Simulation summary

PBE run on alpha-CaAlF5, +4.5% shear strain between [001] and [010] finished: avg. NN distance rNN = 1.873 Å, shortest bond length from Al to its first coordination sphere = 1.777 Å, longest center-to-vertex distance in the Al coordination polyhedron = 1.913 Å
PBEsol run on PdNiSn2 (space group Pmc21), -1.5% uniaxial strain along [010] finished: atomic volume = 17.6 Å3/atom
PBEsol run on NaSb3O9 (space group P6/mmm) finished: lowest zone-centre optic mode frequency (negative when imaginary) = -45.41 cm⁻¹
AM05 run on Cu6SeTe5 (space group Cm) finished: density of electronic states g(E) within roughly 0.4 eV on either side of the Fermi level = 0.399 states/eV per atom
PBE run on GaAlO3 (space group Cm), +4.5% uniaxial strain along [100] finished: a-axis length = 12.73 Å, b-axis lattice constant = 2.975 Å, lattice parameter c = 5.721 Å, density = 4.568 g/cm³, avg. NN distance rNN = 1.848 Å, shortest bond length from Al to its first coordination sphere = 1.789 Å
PBE0@PBE run on BeZnSeTe (space group P3m1), +0.75% biaxial strain in the (0001) plane finished: calculated bandgap energy = 2.74 eV
PET-MAD-S 1.6 (machine-learned potential) run on Ge4WPbO8 (space group P2/m) finished: G_VRH = 23.06 GPa, VRH-averaged elastic modulus E = 60.20 GPa
PBE run on AuCuSn2 (space group R3), +2% biaxial strain in the (0001) plane finished: density of electronic states g(E) within roughly 0.4 eV on either side of the Fermi level = 0.395 states/eV per atom, strain energy Es = 6.716 meV per atom, ⟨σ∥⟩ (tension positive) = 2.593 GPa
WC run on SiGe (space group P63/mmc) (remark: doubtful: it includes the strain energy of another functional's geometry) finished: total energy with respect to the Cm structure = 264.3 meV per atom
PBE run on Hf2ZrTi2N5 (space group Imm2) finished: density of electronic states g(E) within roughly 0.2 eV on either side of the Fermi level = 0.348 states/eV per atom
PBEsol run on Mg4CdZnO6 (space group P-3m1) finished: hole effective mass mh* harmonically averaged over directions = 1.230 m₀
PBEsol run on InGaSe2, 2D slab, +1.5% biaxial strain in its plane finished: strain energy Es = 3.117 meV per atom, average in-plane stress (tensile positive) = 1.132 N/m
MACE-MPA-0+D3(BJ) (machine-learned potential) run on MgHfO3 (space group R32) finished: atomic volume = 11.5 Å3/atom
r2SCAN run on TaNb2C3 (space group Immm), -0.75% uniaxial strain along [001] finished: atomic volume = 11.2 Å3/atom
PBE run on BaCaCu2O4 (space group Amm2), at 2 GPa finished: density of electronic states g(E) within roughly 0.2 eV on either side of the Fermi level = 0.190 states/eV per atom
CHGNet 0.3.0 (machine-learned potential) run on Co5Ni (space group P2/m), +1.5% biaxial strain in the (001) plane finished: strain energy Es = 3.986 meV per atom, ⟨σ∥⟩ (tension positive) = 4.051 GPa
r2SCAN run on ScGaO3 (space group P63/mmc) finished: density = 4.873 g/cm³, avg. NN distance rNN = 1.972 Å, a-axis length = 3.297 Å, lattice parameter c = 11.77 Å, closest interatomic contact involving gallium = 1.904 Å
LDA run on VTiCN (space group P4/mmm) finished: atomic volume = 8.9 Å3/atom
PBEsol run on TaW5N6 (space group P3m1) finished: density of electronic states g(E) within roughly 0.4 eV on either side of the Fermi level = 0.680 states/eV per atom
PBE run on Cd2AsCl (space group P3m1), +1.2% biaxial strain in the (0001) plane finished: strain energy Es = 1.890 meV per atom, ⟨σ∥⟩ (tension positive) = 0.899 GPa
PBEsol run on In2SiGeO7 (space group Cm), -0.8% uniaxial strain along [001] finished: strain energy Es = 0.365 meV per atom, stress along the uniaxial loading direction (positive for tension) = -1.051 GPa
EAM (force field) run on hcp Co (space group P63/mmc), +2.4% biaxial strain in the (0001) plane finished: lowest zone-centre optic mode frequency (negative when imaginary) = 172.6 cm⁻¹
PBE+D3(BJ) run on Au2InSnSb2 (space group R3m), +1.5% uniaxial strain along [0001] finished: calculated bandgap energy = 0.00 eV
SevenNet-0 (machine-learned potential) run on MgHgHF3 (space group Cmcm) finished: heat of formation = -1.77 eV per atom